- C15 Co2Ti, point defect Re_Ti, doped with 25% rhenium: HSE density of states within about 0.4 eV of the Fermi level 0.390 states/eV per atom, spin polarisation near the Fermi level 12.85 %, net spin moment of the cell 11.86 μB, largest spin moment on one atom 1.876 μB
- HfSn3O8 (space group P2), F substituting for O (site 4 of 4), 1 in 16: r²SCAN substitution energy 0.85 eV
- Co3CuNi3 (space group No. 176): HSE net moment 1.19 μB/atom
- C5Ti8 (space group No. 166), point defect Ga_Ti (3-fold site), site fraction 1/16: r²SCAN substitution energy 1.78 eV
- O2SSr (space group No. 41): r²SCAN (remark: doubtful) mean electron mass 5.67 m_e
- NpOSe (space group P4/nmm), P substituting for Se, 1 in 8: LDA+U net spin moment of the cell 25.75 μB, largest spin moment on one atom 3.011 μB
- Ru2CuO6 (space group P42/mnm), neutral Cu-on-Ru antisite, 36-atom cell: r2SCAN+D3(BJ) density of states within about 0.4 eV of the Fermi level 0.568 states/eV per atom
- Li2HfBr6 (space group P-31m), neutral Br vacancy, 27-atom cell, from the pure elements: SevenNet-0+D3(BJ) (machine-learned potential) defect formation energy 2.49 eV
- GaAl2AsSb2 (space group Cm), neutral Sb-on-Al antisite (next to 1 As and 3 Sb), 36-atom cell: ωB97X (remark: doubtful) theoretical widest gap near the Fermi level 4.012 eV
- Al4Ni3Ru (space group No. 123), (110) surface, film 4.2 angstroms in thickness: r²SCAN mean distance to the nearest neighbour 2.448 Å, distance between the film's outermost nuclei 2.249 Å, shortest distance between two atoms 2.426 Å
- Mg2Pd3Sc (space group No. 123), point defect H_i^{0}, 24-atom supercell: GGA-PBEsol density of states within about 0.4 eV of the Fermi level 0.430 states/eV per atom
- RhZn7 (space group No. 225), point defect Pt_Rh, site fraction 1/4: r2SCAN+SOC substitution energy -0.01 eV